First-principles data

Calculations on In3GaSeS3 [Pm] with DFT-LDA (remark: doubtful: it includes the strain energy of another functional's geometry) yield a mixing energy relative to In3GaSe4 and In3GaS4 in the Pm structure of 3.262 meV/atom.